{"formula": "Sn4S7Se", "sg": "Cm", "xc": "PBE+D3", "formation energy [eV/atom]": -0.42}
{"formula": "Ti2HfCN2(10-10) surface", "sg": "P-3m1", "case": "10.7 Å thick layer", "xc": "DFT (PBEsol)", "specific surface energy [J m-2]": 3.21}
{"formula": "RbYF4", "sg": "R-3m", "case": "point defect Zr_{Y}, substituted fraction x = 1/4", "xc": "DFT (PBEsol)", "unit-cell edge length a [Å]": 3.961, "lattice parameter c [Å]": 21.81, "average of the 8 shortest interatomic distances from the doping site [Å]": 2.253, "volume change per atom [%]": -1.369}
{"formula": "MnP (manganese monophosphide)", "case": "(100) thin film, ≈8 Å thick, P → Te substitution at the outermost P sites", "xc": "DFT (PBE)", "E_vac − E_F [eV]": 4.38}